Formula  Space group  Case  Functional  Remark  E_f [eV per atom]
VSn2SSe5  Cm  sheet, 1 layer  PET-OMAD-S (machine-learned potential)  doubtful: it includes the strain energy of another functional's geometry  -0.4
Pt₃ZnS₄O₂  Amm2, no. 38  -  GGA-PBEsol  doubtful: it includes the strain energy of another functional's geometry  -0.5
TaWMo  Fmm2, no. 42  -  GGA-PBE  -  -0.1
Sc₂SeTe₂  R-3m, no. 166  -  LDA  doubtful: it includes the strain energy of another functional's geometry  -1.4